First-principles data

Compound  Symmetry  Case  Theory  Remark  Result
lone iron atom on a free-standing one-layer h-BN membrane with a 21.8° pentagon/heptagon tilt grain boundary of the N-N bonded type  -  -  RPBE on r²SCAN+rVV10 geometries  not checked against measurements  penetration barrier through the sheet from the most stable site 2.44 eV
CoCp(CO)2 adsorbed on hydroxylated α-Al2O3(0001), with 15.3 bridging OH per nm²  -  coverage 0.73 per nm², intact  ωB97M-V//r²SCAN+rVV10  not checked against measurements  E_ads (negative for stable adsorption) -0.85 eV
underdense amorphous InGaZnO4 of density 4.75 g/cm³  -  O atom (neighbours Ga at 1.81 Å (which has 4 O), In at 2.12 Å (6 O), In at 2.15 Å (6 O); 1.58 Å from the defect) at an O vacancy (charge +2; the missing O was bonded to 3 In and 1 Ga; nearest metals In at 2.0 Å, Ga at 2.2 Å, In at 2.4 Å, In at 2.8 Å and Zn at 3.5 Å)  LAK on r²SCAN geometries  such values missed their lab check; a learned potential made the glass  NQCC C_Q for ¹⁷O 4.84 MHz; η (EFG) 0.28
gaseous LaMe2(OH)  -  name: hydroxodimethyllanthanum  ωB97M-V//ωB97X-D3(BJ)  -  La 6s AO contribution to the excess-electron MO (optimized anion) 43 %; La 5d AO contribution to the excess-electron MO (optimized anion) 19 %; contribution from outside the free atoms' occupied shells to the extra electron's orbital in the optimised anion 34 %; RMS radius of the excess-electron orbital in the relaxed anion 3.3 Å
W  Im-3m  randomly placed interstitial N atoms, 6.0 per 100 lattice sites, atoms at rest, averaged over directions  LDA + Kubo-Greenwood on PBEsol geometries  not checked against measurements; spin-orbit coupling, which is left out, would probably raise it  residual electrical resistivity 39.9 micro-ohm cm; ρ_res/c (c = defect concentration) 6.6 μΩ cm per % of sites
gaseous Ru(PF3)3  -  -  PBE0-D3(BJ)  a ground state's spin is unsure  molecular dipole 2.14 D; HOMO energy level -6.96 eV; computed H-L gap 3.70 eV; ZPE correction to the electronic energy 84.7 kJ mol⁻¹; standard molar entropy at 298 K 530 J/(mol K); harmonic frequency of the strongest IR band 848 1/cm
bare Cu2O(111)  -  ordered monolayer of the amine C10H6F17N (R-NH2 → RNH2*, R = 1H,1H,2H,2H-perfluorodecyl)  BEEF-vdW on rev-vdW-DF2 geometries  this kind of calculation missed its lab check; a non-stoichiometric surface may be more stable; at one density or more, includes a rearrangement of the surface; at one density or more, the reference surface relaxed to a lower form  energetically most favorable coverage on a per-molecule basis (out of 1.61, 2.15 and 3.23) 3.23 molecules/nm²
OH-terminated amorphous SiO2 (4.1 OH nm⁻²)  -  tetraisopropoxohafnium adsorbed, 1.45 nm² cell  transition-state theory on ωB97M-V//r²SCAN+rVV10  not checked against measurements; one patch of a glass that a learned potential made; the slab has a lower form  Arrhenius activation energy of molecular desorption at 250 °C 1.60 eV; lg(k_des/s⁻¹), molecular desorption, T = 150 °C 2.2; lg(k_des/s⁻¹), molecular desorption, T = 250 °C 5.8; lg(k_des/s⁻¹), molecular desorption, T = 350 °C 8.3; lg(k_des/s⁻¹), molecular desorption, T = 450 °C 10.1